Calculated properties

- LuO<sub>2</sub> (space group C2/m), Sc substitutional on Lu (ScLu), 1 out of 8: r2SCAN+rVV10 energy of substitution 0.28 eV